Computed values

Crystal & Space group & Case & Functional & Remark & Result \\
\hline
polar orthorhombic (Pca21) HfO2 with Gd on 6.25% of the cation sites and compensating vacancies on 1.56% of the O sites & - & (001) film at -3% biaxial strain, one quasi-random Hf30Gd2O63 cell, uniform polarization reversal with the polar and spacer layers swapping roles & PBEsol & not checked against measurements & polarization switching barrier 66.4 meV per formula unit; energy offset of the reversed-polarization state from the starting state, without dopant migration 27.1 meV per formula unit; c-axis spontaneous polarization, half the polarization change on switching 58.2 μC cm⁻² \\
gaseous Co(vtms)(NO) & - & name: nitrosyl(vinyltrimethylsilane)cobalt & ωB97M-V//ωB97X-D3(BJ) & not checked against measurements; spin-contaminated; a ground state's spin is unsure & adiabatic ionization energy 6.45 eV \\
InGaZnO4 (amorphous, quench rate = 270 K/ps) & - & O atom (neighbours Ga at 1.84 Å (which has 4 O), Zn at 2.02 Å (4 O), In at 2.03 Å (4 O); 3.01 Å from the defect) at an O vacancy (charge 0; the missing O was bonded to 1 In and 2 Zn; nearest metals Zn at 1.7 Å, Zn at 1.7 Å, In at 2.5 Å, Ga at 3.6 Å and Zn at 3.6 Å) & LAK with a full core hole on r2SCAN geometries & such values missed their lab check; a learned potential made the glass & O K-edge NEXAFS onset shift referenced to the same atom without the defect -0.89 eV; O K-edge absorption centroid shift relative to the same atom without the defect -0.05 eV \\
hydroxylated alpha-phase Al2O3 (0001) with 15.3 × 10¹⁴ bridging OH groups per cm² & - & surface O atom (bonded to H and 2 Al, and to Al of the adsorbate; donating 2 H bonds to O; level with the adsorbate-free surface's top heavy atom; one of 2 alike) beside the adsorbed product of the step O-AlMeCl* + O3 → O-AlCl(OOOMe)* (earlier: AlMe2Cl monomer binds at O-H and loses Me as CH4), surface coverage 0.73 nm⁻² & r2SCAN ΔSCF on r2SCAN+rVV10 geometries & its lab check passed, but had no case like this; the product may have lower forms & O 1s core ionization energy (relative to the vacuum level of the surface with no adsorbate, calibrated using one experimental peak) 536.49 eV; O 1s BE shift from the substrate signal 2.25 eV; O 1s CLS in the initial-state approximation, relative to the substrate peak 1.62 eV; core-hole screening contribution to the O 1s BE shift relative to the substrate signal 0.63 eV \\
dissociation of adsorbed Si2H6 into 2 SiH3* on Si-terminated tetragonal MoSi2(112) precovered with 4.8 Cl atoms nm⁻² & - & surface cell area 1.24 nm² & rev-vdW-DF2 & this method missed its lab check on clean surfaces' barriers; the surface itself rearranges; the layer rearranges into a higher form than its reference, and a lower one may exist; DFT didn't follow the whole path; further bonds break past the saddle & reaction barrier measured from the adsorbed reactant 0.88 eV; reverse barrier referenced to the products adsorbed separately 1.24 eV; transition-state energy relative to the gas-phase reactant 0.55 eV; transition-state energy relative to that on the clean surface, both referenced to the gas phase 0.38 eV \\
HfZrO4 & Pc & N on O's site, on the O site with 2 Hf + 2 Zr neighbours at a mean 2.19 Å, net spin 0 μB at charge +5 and 1 μB at charge +4, in a metastable form at charge +5 & HISS & it has rearranged away from the named sites; one charge is never the lowest (negative U); an unsure charge correction; a lower structure may be missing; such values missed their lab check & relaxation energy in charge state +5, from the equilibrium geometry of charge state +4 1.47 eV; Huang–Rhys factor in charge state +5, starting from the geometry of charge state +4 39; 1D effective phonon energy ħΩ, charge +5, +5/+4 CCD 33 meV; relaxation energy in charge state +4, from the equilibrium geometry of charge state +5 1.61 eV; Huang–Rhys factor in charge state +4, starting from the geometry of charge state +5 40; 1D effective phonon energy ħΩ, charge +4, +5/+4 CCD 36 meV \\
α-cristobalite SiO2(101) with 4.9 single silanols per nm² & - & Cl atom (in Cl2H2O2W; bonded to W; accepting an H bond from O) of the adsorbed product of the step O-WCl3(OH)* + H2O → O-WCl2(OH)2* + HCl (earlier: WCl5 binds at O-H and loses Cl as HCl, then H2O replaces the grafted group's Cl with OH, releasing HCl), coverage 0.61 per nm² & r2SCAN ΔSCF on r2SCAN+rVV10 geometries & not checked against measurements; the product may have lower forms & ΔBE(Cl 2p3/2) vs. Cl bonded to H in HCl(g) -3.16 eV; Cl 2p3/2 BE shift, initial-state part (reference: Cl bonded to H in gas-phase HCl) -0.94 eV; final-state component ΔE_final of the Cl 2p3/2 shift from Cl bonded to H in HCl gas -2.22 eV \\
hexafluoroacetylacetone (enol) adsorbed on hydroxylated monoclinic HfO2(001), with 7.6 bridging OH per nm² & - & molecular adsorption, coverage 0.95 nm⁻² & r2SCAN+rVV10 & at best metastable, as a reacted form is lower in r2SCAN+rVV10 & shortest bond length between an F atom of the adsorbate and an Hf atom of the surface 2.47 Å; shortest bond length between an O atom of the adsorbate and an Hf atom of the surface 2.18 Å; shortest bond length between an C atom of the adsorbate and an O atom of the surface 1.42 Å; length of the shortest O-H···O H-bond, measured from the surface H atom to the acceptor 1.92 Å \\
amorphous Ga2O3 & - & O atom (neighbours Ga at 1.83 Å (which has 4 O), Ga at 1.89 Å (4 O), Ga at 1.94 Å (5 O)), pristine, quenched model 6 & r2SCAN ΔSCF & not checked against measurements; a learned potential made the glass & O 1s binding energy relative to the average for oxygen in the defect-free film 0.44 eV \\
W diffusion in bulk Ir & - & - & PBEsol & the same calculation in r2SCAN missed its lab check & Arrhenius activation energy for diffusion, including any point-defect formation term 5.16 eV \\
Si(111)-H (one H per top Si atom) with Cl substituted for H at 5.2 nm⁻² & - & one impact of a neutral 50 eV Ar atom, normal incidence, aimed 0.1 Å from the highest Si atom, on a line passing 0.10 Å from an H 1.5 Å above the top and 0.10 Å from an Si at the top, slab at 0 K, depths below the host's highest atom, negative above it & r2SCAN molecular dynamics & one trajectory, not a mean & increase in potential energy at t = 0.8 fs -0.02 eV; increase in potential energy at t = 5 fs 0.08 eV; increase in potential energy at t = 9.2 fs 1.00 eV; increase in potential energy at t = 13.4 fs 5.37 eV; increase in potential energy at t = 17.3 fs 12.64 eV; increase in potential energy at t = 18.2 fs 10.80 eV \\
bare (001) face of tetragonal-phase SrTiO3, terminated by a TiO2 plane & - & etch step CH2F2(g) → CH2F (on 1 O and 1 Ti) + F (on 1 Ti) (CH2F2 breaking its C-F bond), 1.21 nm² surface cell & r2SCAN+rVV10 & - & zero-point energy contribution to the activation energy from the adsorbed state -0.05 eV; ZPE correction to ETS (referenced to separated reactants) 0.00 eV; zero-point vibrational energy correction to the adsorption energy before reaction 0.05 eV; ΔZPE of reaction (separated reactants → product) 0.04 eV \\
adsorbate-free Ta(110) & - & reaction F* + H* → HF (ligand's removal by adsorbed hydrogen; following HF → F* + H*), 1.23 nm² surface cell & r2SCAN+rVV10 & - & R(H-F) in the transition-state geometry, new bond 1.07 Å; TS bond length r(H–Ta), shortest of 3 bonds broken in the reaction 2.24 Å; TS bond length r(H–Ta), longest of 3 bonds broken in the reaction 2.79 Å; TS bond length r(F–Ta), shortest of 3 bonds broken in the reaction 3.50 Å; TS bond length r(F–Ta), longest of 3 bonds broken in the reaction 5.50 Å; lower bound on ν‡ (imaginary mode, absolute value) 384 cm^-1 \\
hydroxylated MgO(111) surface (13.1 bridging OH per nm²) after substitution of 3.3 OH per nm² with F & - & 0.92 nm² surface cell & r2SCAN+rVV10 & - & mean Bader charge per added fluorine atom bonded to 3 Mg -0.92 e; mean F-Mg bond distance for added F coordinated to 3 Mg 1.989 Å \\
gas-phase silylation Ni(CH2CHCH2)Cp + Si2Cl6 → Ni(SiCl3)Cp + SiCl3CH2CHCH2 & - & - & PW6B95-D3(BJ)//ωB97X-D3(BJ) & not checked against measurements; a far lower saddle may exist & singlet TS enthalpy at 298 K with respect to the isolated reactants (step 2 of 2) 23.3 kJ mol⁻¹ \\
bixbyite In2O3 & Ia-3 & Sn_In–N_O complex, charge +1, spin 1/2, on the In site with 6 O at a mean 2.18 Å, about C1 symmetry, nucleus: In with 5 O at 2.13 to 2.33 Å and 1 N at 2.22 Å, 2.22 Å from the atom with the most spin & HSE06 & the isotropic part lacks core polarization & isotropic part of the ¹¹⁵In hyperfine interaction -143 MHz; anisotropic ¹¹⁵In hyperfine interaction constant b (A∥ = a + 2b) -3.34 MHz \\
N2H4* → NH2NH* + H*, Ru(10-15), 2.4 Me-amd nm⁻² precoverage & - & 1.69 nm² cell, Me-amd: N,N'-dimethylacetamidinate & rev-vdW-DF2 & not checked against measurements & reaction energy with each species adsorbed separately -0.32 eV \\
Al(N(CH3)2)(dmap) adsorbed on Al/Cu-terminated η2-CuAl(001) (axes b < c < a) & - & dmap: 1-dimethylamino-2-propoxide & optB88-vdW//rev-vdW-DF2 & the same calculation in rev-vdW-DF2 missed its lab check & formation energy relative to Al(s), CH4(g), H2O(g), NH3(g) and H2(g) 1.92 eV \\
O at an interstitial site in amorphous In-Zn oxide (In:Zn = 5:1 at. ratio) & - & where the defect of charge 0 is a peroxide species, first O coordinated to Zn at 1.95 Å and In at 2.36 Å, second to Zn at 2.12 Å and In at 2.15 Å, EF at the bottom of the conduction band, with respect to 1/2 O2 & HSE06 & a learned potential made the glass; not checked against measurements, and a related check on crystals missed; a single hole may be bound too weakly; one site in one model; includes a lasting rearrangement of the glass & defect formation energy, q = -1 0.57 eV \\
amorphous gallium zinc oxide with an atomic Ga:Zn ratio of 5:1 & - & O atom (neighbours Ga at 1.82 Å (which has 4 O), Zn at 1.99 Å (5 O), Zn at 2.04 Å (6 O), Ga at 2.29 Å (5 O)), undefected host, quenched structure no. 3, broadening width 1 eV, energies corrected to reproduce the experimental peak in ZnO & LAK with a full core hole on r2SCAN geometries & not checked against measurements; a learned potential made the glass & O K-edge absorption cross section at the 1st of 2 peaks 1.08 Mb; X-ray absorption cross-section σ at the 2nd of 2 O K-edge peaks 0.67 Mb \\
Ti & P6_3/mmc & isolated 1.39 nm thick (0001) slab, 6-layer slab at 300 K, current in the [1-100] direction & r²SCAN & not checked against measurements; magnetic here, unlike the bulk, perhaps spuriously; functionals differ widely on its moments & width-normalized ballistic conductance at ΔEF = -0.2 eV 7.92 G₀/nm; width-normalized ballistic conductance at ΔEF = -0.1 eV 8.81 G₀/nm; width-normalized ballistic conductance at ΔEF = +0.1 eV 11.6 G₀/nm; width-normalized ballistic conductance at ΔEF = +0.2 eV 15.4 G₀/nm \\
Si vacancy with 3 N in place of 3 C beside it near the interface of SiO2 on the polar faces of 4H-SiC & - & interface 1 (SiO2 on the silicon face, (0001), of 4H-SiC), 3.2 Å into the 4H-SiC & TASK & one site in one model; the same calculation in HSE06 missed its lab check & 0/-1 CTL referenced to the 4H-SiC VBM 1.05 eV \\
interstitial F at the metastable form of the coincidence interface of C54 TiSi2(001) with N-terminated wurtzite AlN(000-1) & - & 0.79 nm² per solute atom, 4:9 coincidence of surface unit cells, 0.1° in-plane rotation, strain in AlN of 2.5% and 1.9%, a-axis shortest and c-axis longest & r²SCAN & not checked against measurements; an idealized interface, with no sites tried inside the AlN; the clean interface may be only metastable & segregation energy for the energetically preferred site, interstitial solute in bulk TiSi2 as reference (negative = stable segregation) -4.02 eV \\
free-standing pentagonal PdSe2 ML with Nb on one Pd site & - & - & rev-vdW-DF2 & the same atoms are lower as another defect; such values missed their lab check & (0/-) CTL above the VBM 1.19 eV; (0/-) CTL below the CBM 0.20 eV; ε(0/-1) vs. vacuum -4.41 eV; (-/2-) CTL above the VBM 2.43 eV; (-/2-) CTL below the CBM -1.04 eV; ε(-1/-2) vs. vacuum -3.17 eV \\
ScAl & Pm-3m & Zr_Sc & PBEsol on r2SCAN geometries & not checked against measurements & dissolution energy of Zr with elemental bulk Zr and Sc as reference states 0.25 eV \\
reaction Ti(CH3)2Cp2* → Ti(CH2)(CH3)Cp2* + H* on N/Ti-terminated TiN(100) & - & - & optB88-vdW//rev-vdW-DF2 & this method puts whole depositions too far uphill & reaction energy with each species adsorbed separately 0.86 eV \\
CdTe & F-43m & in biaxial tension in (110), equal strains in the plane, free along its normal & r²SCAN & - & bond distance r_Cd–Te (bond with the largest elongation, ε_biaxial = 0%) 2.838 Å; bond distance r_Cd–Te (bond with the largest elongation, ε_biaxial = 0.8%) 2.850 Å; bond distance r_Cd–Te (bond with the largest elongation, ε_biaxial = 2%) 2.868 Å; bond distance r_Cd–Te (bond with the largest elongation, ε_biaxial = 4%) 2.905 Å; bond distance r_Cd–Te (bond with the largest elongation, ε_biaxial = 6%) 2.948 Å; bond distance r_Cd–Te (bond with the largest elongation, ε_biaxial = 8%) 2.997 Å \\
the aqueous cleavage of the Si-O bond of Si(OSiH3)3-OH (a cluster model of SiO2) by NH3 & - & 3 further explicit waters, etchant at 1 mol/L, associative path & PBE0-D3(BJ)/SMD//B3LYP-D4 & this method missed its lab check; a structure keeps a stray imaginary mode & Gibbs energy ΔG at 25 °C of the third intermediate (an adduct) referenced to infinitely separated reactants 99.4 kJ mol⁻¹ \\
gaseous SnH2Cl & - & name: chlorodihydridotin & G0W0@ωB97X-D3(BJ)//ωB97X-D3(BJ) & not checked against measurements & binding energy of occupied level 1, counted from the highest, with levels of like energy grouped 9.0 eV; binding energy of occupied level 2, counted from the highest, with levels of like energy grouped 11.3 eV; binding energy of occupied level 3, counted from the highest, with levels of like energy grouped 11.7 eV; binding energy of occupied level 4, counted from the highest, with levels of like energy grouped 11.9 eV; binding energy of occupied level 5, counted from the highest, with levels of like energy grouped 12.5 eV; binding energy of occupied level 6, counted from the highest, with levels of like energy grouped 12.6 eV \\
Ti substituting for Al at the coincidence interface of Al3Sc(111) with N-terminated WC-type TaN(0001) & - & substituting on the most open Al site, one solute atom per 0.87 nm², matched at 1:4 surface cells, rotated by 0°, TaN strained by -1.6% and -1.6% & r²SCAN & not checked against measurements; an idealized interface, with no sites tried inside the TaN; a lower, rearranged form isn't counted & energy change on moving the solute from a substitutional site in bulk Al3Sc to the segregation site -0.06 eV \\
amorphous Ga-Zn oxide (Ga:Zn = 1:5) & - & Ga atom (bonded to 4 O; 3.77 Å from the defect) at interstitial H (charge -1; as H on metal; nearest metals Zn at 1.5 Å, Zn at 2.0 Å, Zn at 2.7 Å, Zn at 2.8 Å and Zn at 3.0 Å) & r²SCAN & such values missed their lab check; a learned potential made the glass; usually not the lowest form at this charge & ⁷¹Ga quadrupole coupling constant (C_Q) 11.7 MHz; asymmetry parameter of the nuclear quadrupole interaction 0.34 \\
hydroxylated anatase TiO2(001), with 4.7 terminal OH per nm² & - & reaction O-H* + SiH2Cl2 → O-SiH2Cl* + HCl (first ligand exchange), 1.28 nm² cell & r2SCAN+rVV10 & a more strongly bound state lies off this path; other bonds change too; the saddle covers only part of the step & ZPE contribution to the surface reaction barrier Ea, referenced to the adsorbed reactant 0.01 eV \\